DFT results

AFQMC predicts that bismuth trioxide (No. 160) has an energy of cohesion of 3.844 eV atom⁻¹. Experiment gives Bi2O3 (P21/c) a cohesive energy of 1735.6 kJ/mol (298.15 K, enthalpy of atomisation at 298 K). AFQMC predicts that InAlSbAs (No. 156) has an energy of cohesion of 3.319 eV atom⁻¹. AFQMC gives GeH₂I₂ (No. 12) an energy of cohesion of 2.470 eV atom⁻¹. AFQMC gives silicon phosphide (No. 160) an energy of cohesion of 4.316 eV atom⁻¹. AFQMC gives PbSnS₂ (No. 38) an energy of cohesion of 3.734 eV atom⁻¹. AFQMC gives CFN (No. 59) an energy of cohesion of 4.473 eV atom⁻¹. AFQMC gives CaB₂S₄ (No. 87) an energy of cohesion of 4.734 eV atom⁻¹. AFQMC predicts that Li₂SiSO₆ (No. 146) has an energy of cohesion of 4.750 eV atom⁻¹. AFQMC predicts that PbH₂S₂ (No. 164) has an energy of cohesion of 3.079 eV atom⁻¹. AFQMC predicts that CClN (Pmmn) has an energy of cohesion of 4.254 eV atom⁻¹. AFQMC predicts that InAl2P2As (Imm2) has an energy of cohesion of 3.875 eV atom⁻¹. AFQMC gives Ca₂ZnO₃ (No. 71) an energy of cohesion of 4.836 eV atom⁻¹. AFQMC gives CClAs (No. 107) an energy of cohesion of 3.087 eV atom⁻¹. AFQMC predicts that CsHSe (No. 11) has an energy of cohesion of 2.772 eV atom⁻¹. AFQMC predicts that BaCaO2 (P4/mmm) has an energy of cohesion of 5.101 eV atom⁻¹. AFQMC gives NaZnP (No. 187) an energy of cohesion of 2.487 eV atom⁻¹. AFQMC gives CsRbBa₂P₂ (No. 115) an energy of cohesion of 2.728 eV atom⁻¹. AFQMC predicts that K₂CP₂ (No. 12) has an energy of cohesion of 3.442 eV atom⁻¹. AFQMC predicts that Na₂AlH₅ (No. 123) has an energy of cohesion of 2.407 eV atom⁻¹. AFQMC gives RbNCO (No. 160) an energy of cohesion of 5.008 eV atom⁻¹. AFQMC predicts that silicon diselenide (No. 164) has an energy of cohesion of 3.726 eV atom⁻¹. In the lab, SiSe2 (phase not stated) shows a cohesive energy of 3.61 eV per atom (heats of formation). AFQMC predicts that BaSrO₂ (No. 123) has an energy of cohesion of 5.109 eV atom⁻¹. AFQMC gives Cs2AlH5 (P4/mmm) an energy of cohesion of 2.430 eV atom⁻¹. AFQMC predicts that Ba₂Se₃ (No. 2) has an energy of cohesion of 4.139 eV atom⁻¹. AFQMC gives KNCO (No. 160) an energy of cohesion of 5.045 eV atom⁻¹. AFQMC predicts that AlPS₂Se₂ (No. 1) has an energy of cohesion of 3.641 eV atom⁻¹. AFQMC predicts that C₂H₆Hg (No. 14) has an energy of cohesion of 3.330 eV atom⁻¹. AFQMC gives C4H6 (C2/m) an energy of cohesion of 4.384 eV atom⁻¹. AFQMC predicts that Na₂GaH₅ (No. 123) has an energy of cohesion of 2.164 eV atom⁻¹. AFQMC predicts that Sr2AsCl (R-3m) has an energy of cohesion of 3.816 eV atom⁻¹. AFQMC gives barium silicofluoride (No. 225) an energy of cohesion of 5.224 eV atom⁻¹. AFQMC gives CaCu₂S₂ (No. 164) an energy of cohesion of 4.084 eV atom⁻¹.